r2SCAN+rVV10 shifted to the HSE06 gap predicts that ZrSe3 [P21/m] has a n(589 nm, E ⊥ ab) of 3.20, a refractive index along the b axis at 589 nm of 4.02 and an index of refraction along a at a wavelength of 589 nm of 4.06.
r2SCAN predicts that Ca3Ag2Au4 [#12] has a density of states at the Fermi level with spin-orbit coupling of 0.32 per eV per atom.
r2SCAN+rVV10 gives NaCl-type neodymium bismuthide a bulk elastic modulus of 57 GPa.
r2SCAN+rVV10 predicts that Sn4Bi2Sb [#166] has an unscreened Drude plasma frequency ħω_p of 6.30 eV, a minimum unscreened plasma energy over polarizations of 5.13 eV, a lowest bulk plasmon energy of 5.03 eV, a plasmonic figure of merit −ε′/ε″ at 633 nm of 2.5, an opaque-surface solar absorptance α_sol of 12 % and a visible transmittance T_vis at a film thickness of 10 nm of 16 %.